DFT results

a-InGaZnO$_{4}$ (cooling rate 3 K/ps), In atom (neighbours O at 2.16, 2.23, 2.26, 2.27 and 2.29 Å; H at 1.80 Å; nearest metal Ga at 3.17 Å; 1.8 Å from the defect) at an O vacancy holding one H (charge -1; as H on metal; the missing O was bonded to 3 In; nearest metals In at 1.6 Å, In at 2.1 Å, In at 2.2 Å, Ga at 2.9 Å and Ga at 3.5 Å) / r2SCAN meta-GGA (remark: not checked against measurements; a learned potential made the glass; metals trap two of the electrons, and in HSE06 such forms are almost never as stable as charge +1; without the cell's charged background, about 0.2 eV higher per unit of positive charge; with the core hole its sign may differ) / In 1s binding energy shift in the initial-state approximation, relative to the In mean in the pristine film 0.23 eV / change in the atom's initial-state In 1s binding energy on introducing the defect 0.11 eV